compound  space group  theory  net spin moment [μ_B/atom]
LaOsH6  No. 166  r2SCAN meta-GGA  0.12
La2Zr3O9  No. 2  r2SCAN meta-GGA  0.00
NaLi(BF4)2  I-4m2  r2SCAN meta-GGA  0.00
CaScSbTe  No. 123  r2SCAN+rVV10  0.00